{"formula": "α-cristobalite SiO₂(101) with 4.9 single Si-OH groups per nm²", "case": "reaction O-MoCl4* + H2S → O-MoCl3(SH)* + HCl (co-reactant's ligand exchange; following O-H* + MoCl5 → O-MoCl4* + HCl; the grafted Mo is bonded to one O of the surface), 1.63 nm² simulation cell", "xc": "transition-state theory on RPBE//r²SCAN+rVV10", "remark": "r2SCAN+rVV10 missed its lab check on barriers; the products lie above the transition state", "base-10 logarithm of the per-site rate (s⁻¹, per free site) of barrier crossing from the gas at 1 Torr and 100 °C": -7.1, "base-10 logarithm of the per-site rate (s⁻¹, per free site) of barrier crossing from the gas at 1 Torr and 200 °C": -5.3, "base-10 logarithm of the per-site rate (s⁻¹, per free site) of barrier crossing from the gas at 1 Torr and 300 °C": -4.1, "base-10 logarithm of the per-site rate (s⁻¹, per free site) of barrier crossing from the gas at 1 Torr and 400 °C": -3.2}
{"formula": "H-terminated Si(110) except at the reaction site", "case": "reaction Si2H6(g) → Si2H5* + H* (dissociative adsorption) at two bonded surface atoms (bare Si and bare Si), 1.25 nm² simulation cell", "xc": "transition-state theory on r²SCAN+rVV10", "remark": "this method missed its lab check on barriers", "base-10 logarithm of the per-site rate (s⁻¹, per free site) of barrier crossing from the gas at 1 Torr and 400 °C": 2.4, "base-10 logarithm of the per-site rate (s⁻¹, per free site) of barrier crossing from the gas at 1 Torr and 600 °C": 2.3, "base-10 logarithm of the per-site rate (s⁻¹, per free site) of barrier crossing from the gas at 1 Torr and 800 °C": 2.2, "base-10 logarithm of the per-site rate (s⁻¹, per free site) of barrier crossing from the gas at 1 Torr and 1000 °C": 2.2, "log k (base 10, s⁻¹) referenced to the adsorbed state, T = 400 °C": 10.0, "log k (base 10, s⁻¹) referenced to the adsorbed state, T = 600 °C": 10.5}